{"formula": "amorphous mixed oxide of indium, gallium and zinc in the atomic proportions 1:1:4", "case": "Zn atom (bonded to 5 O; to 4 O without the defect; 3.48 Å from the defect) at interstitial H (charge -1; as a hydroxyl; nearest metals Zn at 2.3 Å, Zn at 2.7 Å, Zn at 2.7 Å, Ga at 2.8 Å and In at 2.8 Å)", "xc": "HSE06 on r2SCAN geometries", "remark": "such values missed their lab check; a learned potential made the glass; metals trap two of the electrons, and in HSE06 such forms are almost never as stable as charge +1; includes a lasting rearrangement of the glass", "quadrupole coupling C_Q of ⁶⁷Zn [MHz]": -12.4}